crystal  space group  theory  enthalpy of formation [eV atom⁻¹]
NiMn3(PO4)4  Pm  r2SCAN+U  -2.20
Cs2LiGa3F12  R-3m, no. 166  DFT (r2SCAN)  -3.04
La2Ga3Al2  Cmcm  DFT (r2SCAN)  -0.59
MgAu2Zn6  C2/m, no. 12  DFT (r2SCAN)  -0.17
V3Cr3As2  R32, no. 155  DFT (r2SCAN)  -0.25
Sr2CuN  Cmcm, no. 63  DFT (r2SCAN)  -0.35
Cm6OsO12  R-3, no. 148  DFT (r2SCAN)  -3.06
Tl2CdNp3O12  C2/m, no. 12  DFT (r2SCAN)  -2.27
RbFeZrS3  Cmcm  DFT (r2SCAN)  -1.44
BaAgNpO5  C2/c  DFT (r2SCAN)  -2.41
Mg4MnB10  P6/mmm, no. 191  DFT (r2SCAN)  -0.21
CH6Cl3PZn  P1, no. 1  r2SCAN+rVV10  -0.60
Ba2SrO3  Immm, no. 71  DFT (r2SCAN)  -2.81
CaCeAc2P4  P2/m, no. 10  r2SCAN+rVV10  -1.57
SrInAlGe2  P3m1, no. 156  DFT (r2SCAN)  -0.41
AgCo4Se8  F-43m  DFT (r2SCAN)  -0.27